C5OsSe5 [C2/c, No. 15], on the lattice of C5FeSe5 by rVV10 -> electron band mass 1.89 m0
Pb3Hg2S3Te2 [I-4m2, No. 119], on the lattice of Cd3Hg2S3Te2 by r2SCAN -> electron band mass 0.40 m0
Cs2InCrCl6 [Fm-3m, No. 225] by LDA (remark: not the ground state) -> electron band mass 0.45 m0
CsTiSe2 [C2/c, No. 15], -2% biaxial strain in the (100) plane by HSE06 -> electron band mass 1.73 m0
C6H6N2O2Te [P-1, No. 2], at 2 GPa by HSE06+D3(BJ) (remark: doubtful) -> electron band mass 2.38 m0
RbAlBiH [P3m1, No. 156] by HSE06 -> electron band mass 0.08 m0
silicon tetrafluoride [C2/c, No. 15] by LDA -> electron band mass 0.60 m0
bcc argon [Im-3m, No. 229] by HSE06+D3 -> electron band mass 0.61 m0; vs experiment: Ar (solid, Fm-3m): electron mass = 0.5 m_e (from Wannier series of Xe impurity, impurity exciton spectra)
CSe2 [Cmce], at 4 GPa by r2SCAN+D3(BJ) -> electron band mass 0.65 m0
NaIBr [Cm, No. 8] by PBEsol (remark: doubtful) -> electron band mass 0.28 m0
Cs2AuH5 [I4mm, No. 107], -1% biaxial strain in the (001) plane by MS2 -> electron band mass 0.78 m0
InAl7As7Sb [Cm, No. 8] by PBEsol (remark: doubtful) -> electron band mass 0.35 m0
Ba2SbBr [R-3m, No. 166] by r2SCAN -> electron band mass 0.43 m0
C8H10 [P2_1/c, No. 14], at 4 GPa by r2SCAN+D3(BJ) -> electron band mass 1.47 m0
MgB2O4 [I4/m] by HSE06 -> electron band mass 0.64 m0
AlScGe2O7 [C2] by MS1 -> electron band mass 0.43 m0